Relaxed structures from a DFT study of Re on Si's site at the Lomer edge dislocation in Si (Fd-3m)

They can include metastable forms and reference structures, such as a clean host or a free molecule. Learned potentials proposed many of the starting structures, and made any amorphous part.

The defect in the dipole's cell (ReSi559, charge -1), relaxed in r2SCAN:
560
Lattice="19.118 -19.3038 -1.9265 19.1181 19.3038 1.9234 0 0 15.3992" pbc="T T T"
Si 22.783 -0.582 -0.057
Si 19.193 -17.245 -0.002
Si 21.212 -15.864 -0.002
Si 17.381 -15.84 -0.002
Si 15.883 -11.678 -0.003
Si 19.622 -11.737 -0.003
Si 23.467 -11.73 -0.002
Si 12.103 -11.572 -0.011
Si 25.449 -10.367 -0.002
Si 14.03 -10.302 -0.007
Si 17.775 -10.316 -0.003
Si 21.548 -10.343 -0.003
Si 8.275 -6.475 -0.003
Si 12.111 -6.481 -0.005
Si 15.831 -6.305 -0.002
Si 19.543 -6.182 -0.002
Si 23.407 -6.16 -0.002
Si 27.357 -6.032 -0.001
Si 31.279 -6.036 0
Si 10.195 -5.239 -0.002
Si 6.495 -5.021 -0.002
Si 13.896 -5.028 -0.002
Si 17.587 -4.809 -0.003
Si 21.411 -4.792 -0.004
Si 25.299 -4.731 -0.003
Si 33.339 -4.735 -0.001
Si 29.322 -4.573 -0.001
Si 9.013 -1.24 -0.001
Si 11.398 -1.24 -0.001
Si 5.413 -0.762 0
Si 15.004 -0.759 -0.003
Si 1.538 -0.704 0
Si 18.899 -0.682 -0.016
Si 35.897 -0.661 -0.004
Si 26.697 -0.57 0.024
Si 31.952 -0.539 -0.004
Si 18.847 -18.589 1.924
Si 17.573 -14.482 1.923
Si 21.392 -14.492 1.923
Si 19.526 -13.104 1.923
Si 23.395 -13.133 1.923
Si 15.819 -12.989 1.924
Si 10.172 -9.047 1.903
Si 14.041 -9.015 1.919
Si 17.782 -8.978 1.922
Si 21.552 -8.95 1.922
Si 25.451 -8.931 1.923
Si 29.315 -8.925 1.923
Si 12.105 -7.77 1.913
Si 8.263 -7.749 1.923
Si 15.887 -7.624 1.921
Si 19.629 -7.554 1.921
Si 23.472 -7.564 1.922
Si 27.379 -7.481 1.923
Si 10.202 -3.992 1.923
Si 6.59 -3.72 1.924
Si 13.812 -3.726 1.925
Si 17.412 -3.443 1.917
Si 21.253 -3.396 1.904
Si 25.181 -3.328 1.92
Si 33.463 -3.335 1.923
Si 29.327 -3.119 1.931
Si 8.514 -2.476 1.923
Si 11.891 -2.477 1.923
Si 4.992 -2.097 1.925
Si 15.413 -2.1 1.923
Si 19.227 -2.031 1.913
Si 23.095 -1.962 1.896
Si 35.569 -2.016 1.922
Si 27.092 -1.908 1.937
Si 31.568 -1.89 1.923
Si 7.942 1.898 1.924
Si 12.461 1.896 1.924
Si 3.937 2.025 1.925
Si 16.466 2.027 1.923
Si 20.329 2.074 1.925
Si 24.121 2.068 1.934
Si 34.511 2.103 1.921
Si 27.606 2.466 1.913
Si 30.991 2.479 1.92
Si 10.2 3.111 1.924
Si 6.044 3.345 1.924
Si 14.356 3.345 1.924
Si 18.305 3.445 1.921
Si 22.144 3.466 1.912
Si 25.685 3.719 1.908
Si 32.912 3.724 1.922
Si 29.293 3.984 1.918
Si 8.258 7.485 1.924
Si 12.134 7.485 1.924
Si 16.04 7.576 1.926
Si 19.868 7.586 1.936
Si 23.621 7.619 1.918
Si 27.328 7.668 1.873
Si 10.196 8.928 1.924
Si 14.061 8.937 1.925
Si 17.949 8.974 1.932
Si 21.73 8.983 1.921
Si 25.457 9.007 1.922
Si 29.264 8.958 1.898
Si 23.685 12.995 1.922
Si 16.112 13.143 1.926
Si 19.979 13.113 1.924
Si 18.115 14.502 1.924
Si 21.932 14.49 1.923
Si 19.195 -17.245 3.849
Si 21.214 -15.863 3.848
Si 17.385 -15.839 3.849
Si 19.625 -11.735 3.849
Si 23.468 -11.729 3.848
Si 12.118 -11.561 3.85
Si 25.45 -10.367 3.848
Si 14.042 -10.294 3.85
Si 21.55 -10.34 3.848
Si 8.28 -6.474 3.849
Si 12.102 -6.499 3.848
Si 15.829 -6.307 3.846
Si 19.543 -6.176 3.84
Si 23.402 -6.161 3.846
Si 27.354 -6.032 3.847
Si 10.198 -5.238 3.849
Si 6.497 -5.024 3.849
Si 13.888 -5.04 3.848
Si 17.584 -4.807 3.843
Si 21.412 -4.783 3.835
Si 25.292 -4.732 3.844
Si 33.337 -4.732 3.848
Si 9.01 -1.243 3.849
Si 11.393 -1.244 3.849
Si 5.413 -0.763 3.85
Si 14.988 -0.765 3.848
Si 1.54 -0.705 3.85
Si 18.865 -0.701 3.846
Si 22.736 -0.657 3.85
Si 35.901 -0.662 3.847
Si 31.957 -0.539 3.848
Si 7.55 0.546 3.849
Si 12.852 0.545 3.849
Si 3.605 0.67 3.85
Si 16.796 0.672 3.848
Si 20.672 0.722 3.846
Si 34.092 0.77 3.847
Si 28.117 1.248 3.844
Si 30.498 1.249 3.847
Si 10.199 4.573 3.849
Si 6.17 4.744 3.849
Si 14.225 4.743 3.849
Si 18.119 4.813 3.848
Si 21.934 4.818 3.84
Si 25.6 5.014 3.842
Si 33.009 5.027 3.847
Si 29.3 5.232 3.843
Si 8.234 6.037 3.849
Si 12.161 6.037 3.849
Si 16.117 6.171 3.849
Si 19.982 6.202 3.848
Si 23.682 6.315 3.847
Si 27.377 6.463 3.844
Si 31.22 6.469 3.846
Si 21.728 10.321 3.845
Si 25.461 10.292 3.846
Si 19.883 11.744 3.848
Si 23.618 11.681 3.846
Si 12.136 11.82 3.85
Si 22.121 15.847 3.848
Si 18.293 15.873 3.849
Si 20.311 17.254 3.848
Si 15.891 -11.674 3.85
Si 17.781 -10.311 3.85
Si 31.281 -6.039 3.85
Si 29.324 -4.579 3.851
Si 26.677 -0.553 3.854
Si 24.546 0.765 3.866
Si 14.061 10.371 3.85
Si 17.953 10.359 3.855
Si 16.037 11.743 3.853
Si 18.847 -18.589 5.774
Si 17.573 -14.482 5.774
Si 21.392 -14.492 5.773
Si 19.527 -13.103 5.774
Si 23.395 -13.133 5.773
Si 15.819 -12.989 5.774
Si 10.173 -9.047 5.796
Si 14.044 -9.011 5.779
Si 17.787 -8.97 5.775
Si 21.551 -8.947 5.773
Si 25.45 -8.93 5.773
Si 29.314 -8.924 5.773
Si 12.106 -7.769 5.785
Si 8.264 -7.748 5.776
Si 15.89 -7.618 5.776
Si 23.472 -7.562 5.773
Si 19.635 -7.541 5.774
Si 27.377 -7.479 5.773
Si 10.199 -3.993 5.775
Si 6.588 -3.721 5.774
Si 13.806 -3.729 5.772
Si 17.399 -3.454 5.773
Si 21.226 -3.431 5.773
Si 25.172 -3.341 5.773
Si 33.463 -3.336 5.773
Si 29.32 -3.116 5.773
Si 8.511 -2.477 5.774
Si 11.888 -2.478 5.775
Si 4.991 -2.097 5.775
Si 15.405 -2.103 5.772
Si 19.208 -2.046 5.773
Si 23.069 -2.021 5.773
Si 35.57 -2.016 5.772
Si 27.071 -1.9 5.773
Si 31.568 -1.891 5.773
Si 7.942 1.897 5.774
Si 12.458 1.896 5.774
Si 3.938 2.025 5.775
Si 16.459 2.025 5.773
Si 20.317 2.063 5.773
Si 24.102 2.1 5.775
Si 34.515 2.104 5.772
Si 27.617 2.475 5.772
Si 30.995 2.48 5.773
Si 10.199 3.111 5.774
Si 6.045 3.345 5.774
Si 14.352 3.345 5.774
Si 18.299 3.442 5.774
Si 22.122 3.472 5.774
Si 25.696 3.721 5.772
Si 32.917 3.726 5.773
Si 29.304 3.992 5.773
Si 8.26 7.485 5.774
Si 12.135 7.485 5.775
Si 16.042 7.573 5.774
Si 19.883 7.566 5.774
Si 23.612 7.624 5.773
Si 27.372 7.738 5.773
Si 10.197 8.928 5.775
Si 14.062 8.935 5.774
Si 17.959 8.961 5.774
Si 21.726 8.989 5.773
Si 25.455 9.011 5.773
Si 29.301 9.004 5.773
Si 23.686 12.994 5.773
Si 16.11 13.147 5.774
Si 19.981 13.112 5.773
Si 18.116 14.502 5.774
Si 21.934 14.489 5.773
Si 19.193 -17.245 7.699
Si 21.212 -15.864 7.698
Si 17.381 -15.84 7.699
Si 15.884 -11.676 7.7
Si 19.622 -11.735 7.699
Si 23.466 -11.729 7.698
Si 12.104 -11.57 7.709
Si 25.449 -10.367 7.698
Si 14.031 -10.3 7.704
Si 17.777 -10.312 7.698
Si 21.547 -10.341 7.698
Si 8.275 -6.475 7.702
Si 12.111 -6.481 7.703
Si 15.833 -6.302 7.703
Si 19.545 -6.176 7.706
Si 23.403 -6.16 7.699
Si 27.354 -6.032 7.699
Si 31.281 -6.039 7.695
Si 10.195 -5.239 7.701
Si 6.495 -5.021 7.7
Si 13.897 -5.027 7.702
Si 17.588 -4.804 7.704
Si 21.413 -4.783 7.711
Si 25.292 -4.732 7.701
Si 33.339 -4.735 7.697
Si 29.323 -4.579 7.695
Si 9.01 -1.242 7.699
Si 11.393 -1.243 7.7
Si 5.413 -0.763 7.7
Si 14.988 -0.765 7.698
Si 1.54 -0.705 7.7
Si 18.865 -0.701 7.7
Si 22.736 -0.657 7.697
Si 35.901 -0.662 7.697
Si 26.677 -0.553 7.693
Si 31.957 -0.539 7.698
Si 7.55 0.546 7.699
Si 12.852 0.546 7.699
Si 3.605 0.671 7.7
Si 16.795 0.671 7.699
Si 20.672 0.722 7.7
Si 24.546 0.764 7.684
Si 34.092 0.77 7.697
Si 28.117 1.248 7.701
Si 30.498 1.249 7.699
Si 10.199 4.573 7.699
Si 6.17 4.744 7.699
Si 14.225 4.743 7.699
Si 18.119 4.813 7.7
Si 21.934 4.817 7.707
Si 25.6 5.015 7.701
Si 33.009 5.026 7.699
Si 29.3 5.232 7.703
Si 8.235 6.036 7.7
Si 12.161 6.037 7.699
Si 16.117 6.171 7.699
Si 19.982 6.201 7.7
Si 23.682 6.315 7.698
Si 27.378 6.465 7.702
Si 31.22 6.468 7.7
Si 21.728 10.321 7.701
Si 25.462 10.292 7.699
Si 14.062 10.37 7.699
Si 17.953 10.36 7.693
Si 16.037 11.743 7.696
Si 19.884 11.745 7.699
Si 23.618 11.682 7.699
Si 12.137 11.817 7.699
Si 22.121 15.846 7.698
Si 18.293 15.873 7.699
Si 20.311 17.254 7.698
Si 18.843 -18.59 9.624
Si 17.563 -14.483 9.624
Si 21.387 -14.492 9.623
Si 19.52 -13.105 9.624
Si 23.391 -13.133 9.623
Si 15.807 -12.991 9.624
Si 10.176 -9.037 9.631
Si 14.043 -9.011 9.626
Si 17.783 -8.977 9.624
Si 21.552 -8.95 9.624
Si 25.451 -8.931 9.622
Si 29.315 -8.925 9.622
Si 8.258 -7.752 9.627
Si 12.11 -7.763 9.626
Si 15.889 -7.621 9.625
Si 19.63 -7.554 9.625
Si 23.473 -7.564 9.624
Si 27.379 -7.481 9.623
Si 10.201 -3.99 9.625
Si 6.589 -3.718 9.625
Si 13.814 -3.72 9.627
Si 17.413 -3.442 9.63
Si 21.252 -3.397 9.642
Si 25.18 -3.327 9.626
Si 33.464 -3.337 9.622
Si 29.327 -3.119 9.615
Si 8.513 -2.474 9.625
Si 11.891 -2.476 9.625
Si 4.991 -2.096 9.625
Si 15.415 -2.096 9.626
Si 19.227 -2.031 9.634
Si 35.569 -2.016 9.623
Si 27.092 -1.908 9.61
Si 31.569 -1.891 9.622
Si 7.942 1.898 9.624
Si 12.462 1.897 9.625
Si 3.937 2.025 9.625
Si 16.467 2.027 9.625
Si 20.328 2.074 9.622
Si 24.122 2.069 9.616
Si 34.511 2.103 9.623
Si 27.606 2.466 9.633
Si 30.991 2.48 9.626
Si 10.2 3.111 9.625
Si 6.045 3.345 9.624
Si 14.356 3.345 9.625
Si 18.305 3.445 9.626
Si 22.144 3.465 9.635
Si 25.686 3.72 9.635
Si 32.912 3.724 9.623
Si 29.293 3.984 9.628
Si 8.258 7.485 9.624
Si 12.133 7.485 9.624
Si 16.04 7.575 9.623
Si 19.868 7.586 9.611
Si 23.622 7.62 9.627
Si 10.196 8.928 9.624
Si 14.061 8.936 9.624
Si 17.949 8.974 9.616
Si 21.73 8.983 9.625
Si 25.457 9.007 9.624
Si 29.264 8.958 9.648
Si 23.685 12.995 9.624
Si 16.112 13.143 9.623
Si 19.978 13.113 9.624
Si 18.115 14.502 9.624
Si 21.932 14.49 9.624
Si 23.093 -1.963 9.651
Si 27.328 7.669 9.674
Si 19.176 -17.243 11.548
Si 21.202 -15.864 11.548
Si 17.358 -15.84 11.548
Si 15.885 -11.678 11.549
Si 19.622 -11.736 11.548
Si 23.467 -11.73 11.547
Si 12.109 -11.565 11.549
Si 25.449 -10.367 11.547
Si 14.035 -10.299 11.549
Si 17.777 -10.315 11.549
Si 21.548 -10.343 11.548
Si 8.275 -6.473 11.549
Si 12.11 -6.481 11.549
Si 15.831 -6.304 11.549
Si 19.543 -6.182 11.548
Si 23.407 -6.159 11.548
Si 27.357 -6.032 11.547
Si 31.279 -6.036 11.547
Si 10.195 -5.238 11.549
Si 6.494 -5.021 11.55
Si 13.896 -5.028 11.55
Si 17.587 -4.809 11.549
Si 25.298 -4.73 11.548
Si 33.339 -4.735 11.547
Si 29.322 -4.573 11.548
Si 9.013 -1.239 11.549
Si 5.413 -0.762 11.55
Si 35.897 -0.661 11.548
Si 26.698 -0.569 11.523
Si 31.952 -0.54 11.549
Si 7.55 0.547 11.55
Si 12.862 0.547 11.55
Si 3.603 0.671 11.55
Si 34.084 0.767 11.547
Si 30.491 1.247 11.55
Si 10.198 4.574 11.549
Si 6.168 4.744 11.549
Si 14.225 4.745 11.549
Si 18.117 4.823 11.547
Si 21.893 4.866 11.529
Si 32.992 5.026 11.549
Si 8.233 6.037 11.549
Si 12.16 6.037 11.549
Si 19.956 6.235 11.533
Si 23.691 6.291 11.541
Si 21.726 10.321 11.549
Si 14.06 10.372 11.548
Si 17.954 10.357 11.547
Si 16.038 11.742 11.548
Si 19.882 11.744 11.548
Si 23.615 11.681 11.549
Si 12.135 11.821 11.548
Si 22.12 15.847 11.549
Si 18.293 15.873 11.549
Si 20.311 17.255 11.548
Si 21.41 -4.793 11.55
Si 11.398 -1.239 11.55
Si 15.006 -0.756 11.551
Si 1.538 -0.704 11.55
Si 18.901 -0.682 11.563
Si 22.787 -0.58 11.604
Si 16.819 0.68 11.552
Si 20.709 0.762 11.56
Si 24.654 0.836 11.567
Si 28.117 1.236 11.562
Si 29.261 5.215 11.564
Si 16.113 6.175 11.55
Si 27.274 6.342 11.598
Si 31.19 6.453 11.556
Si 25.454 10.286 11.553
Si 25.494 4.818 11.68
Si 18.843 -18.59 13.473
Si 17.562 -14.483 13.472
Si 21.387 -14.493 13.472
Si 19.52 -13.106 13.472
Si 23.391 -13.134 13.472
Si 15.806 -12.993 13.472
Si 10.177 -9.037 13.468
Si 14.044 -9.011 13.472
Si 17.784 -8.976 13.473
Si 21.554 -8.95 13.472
Si 25.452 -8.931 13.472
Si 29.315 -8.924 13.472
Si 8.258 -7.752 13.472
Si 12.11 -7.763 13.471
Si 15.89 -7.621 13.473
Si 19.632 -7.553 13.473
Si 23.474 -7.564 13.472
Si 27.38 -7.48 13.472
Si 10.201 -3.991 13.474
Si 6.59 -3.718 13.474
Si 13.814 -3.721 13.473
Si 17.41 -3.449 13.473
Si 21.241 -3.418 13.472
Si 25.194 -3.329 13.473
Si 33.464 -3.338 13.473
Si 29.321 -3.113 13.473
Si 8.514 -2.473 13.474
Si 11.891 -2.477 13.474
Si 4.991 -2.096 13.474
Si 15.416 -2.098 13.473
Si 19.226 -2.045 13.473
Si 23.093 -2.009 13.473
Si 35.569 -2.017 13.472
Si 27.089 -1.887 13.473
Si 31.568 -1.894 13.473
Re 23.422 1.506 13.475
Si 7.941 1.899 13.474
Si 12.473 1.9 13.474
Si 3.93 2.026 13.474
Si 16.505 2.038 13.474
Si 20.438 2.132 13.473
Si 34.474 2.109 13.472
Si 27.425 2.431 13.472
Si 30.919 2.498 13.472
Si 10.204 3.112 13.474
Si 25.18 3.191 13.471
Si 6.042 3.345 13.474
Si 14.373 3.349 13.474
Si 18.348 3.466 13.475
Si 22.242 3.605 13.472
Si 32.862 3.726 13.472
Si 29.153 3.945 13.472
Si 8.258 7.486 13.474
Si 12.133 7.485 13.474
Si 16.039 7.577 13.474
Si 19.871 7.581 13.473
Si 23.606 7.601 13.472
Si 27.345 7.69 13.473
Si 10.196 8.928 13.474
Si 14.059 8.939 13.474
Si 17.952 8.97 13.474
Si 21.729 8.982 13.473
Si 25.446 8.993 13.473
Si 29.276 8.973 13.472
Si 23.684 12.995 13.473
Si 16.112 13.143 13.474
Si 19.978 13.112 13.473
Si 18.115 14.502 13.473
Si 21.931 14.49 13.473
Si 25.494 4.818 15.263
Si 27.274 6.342 15.348
Si 7.55 0.547 15.399
Si 12.862 0.547 15.398
Si 3.604 0.67 15.399
Si 16.817 0.678 15.395
Si 20.707 0.761 15.387
Si 24.651 0.832 15.382
Si 34.084 0.767 15.397
Si 28.115 1.237 15.382
Si 30.49 1.247 15.395
Si 10.198 4.574 15.398
Si 6.168 4.743 15.399
Si 14.225 4.745 15.399
Si 18.117 4.823 15.401
Si 21.893 4.865 15.416
Si 32.991 5.024 15.395
Si 29.261 5.214 15.381
Si 8.233 6.037 15.399
Si 12.16 6.037 15.399
Si 16.112 6.175 15.398
Si 19.956 6.236 15.413
Si 23.691 6.29 15.404
Si 31.189 6.452 15.387
Si 21.726 10.32 15.396
Si 25.454 10.286 15.393
Si 14.06 10.373 15.4
Si 17.954 10.357 15.401
Si 16.038 11.742 15.399
Si 19.882 11.744 15.398
Si 23.616 11.681 15.397
Si 12.135 11.822 15.399
Si 22.121 15.847 15.398
Si 18.293 15.873 15.399
Si 20.311 17.254 15.398
